Simulation summary

| Compound | Space group | Functional | Density of states within about 0.4 eV of the Fermi level [states/eV per atom] |
|---|---|---|---|
| C15 NbCr2 | Fd-3m | rSCAN | 1.057 |